First-principles data

r2SCAN+D3(BJ) gives TaMo$_3$S$_8$ (P$\bar{6}$m2) a DOS near E$_F$ (about ±0.4 eV) of 0.165 states/eV per atom.
r2SCAN gives a boron atom occupying a carbon lattice site in Si$_2$CGe (P3m1) (1 in every 9 substituted) a DOS near E$_F$ (about ±0.4 eV) of 0.147 states/eV per atom.
LDA gives a fluorine atom occupying an oxygen lattice site (site 1 of 4) in WTiRu$_2$O$_8$ (Cmm2) (F doping level: 3.12%) (remark: doubtful: the average over energy may be far from the value at the Fermi level itself, and can even change the other way) a DOS near E$_F$ (about ±0.4 eV) of 0.368 states/eV per atom.
PBEsol+D3(BJ) gives Ga substituting for Si in SrAl2Si2 (P-3m1) (1 in 12) a DOS near E$_F$ (about ±0.4 eV) of 0.205 states/eV per atom.
PBEsol predicts that Nb4C3N (Pm-3m) has a DOS near E$_F$ (about ±0.4 eV) of 0.389 states/eV per atom and a maximum phonon frequency at Γ (simulation cell) of 601.0 1/cm.
LDA predicts that a neutral nitrogen vacancy (next to 5 Nb and 1 Ta) in ordered Ta$_{0.25}$Nb$_{0.75}$N (Pmm2) (32-site supercell) has a DOS near E$_F$ (about ±0.4 eV) of 0.295 states/eV per atom.
PBE gives a neutral As vacancy in ZnSnAsSb (R3m) (28-atom cell) a DOS near E$_F$ (about ±0.4 eV) of 0.142 states/eV per atom.
r2SCAN gives Sn substituting for Ga in In3GaBr3 (Pm-3m) (1 in 4) (remark: doubtful) a DOS near E$_F$ (about ±0.4 eV) of 0.244 states/eV per atom.